We ran PBEsol on antiperovskite Lu3AlC in Pm-3m and found that its DOS near EF (about ±0.2 eV) is 0.217 states/eV per atom.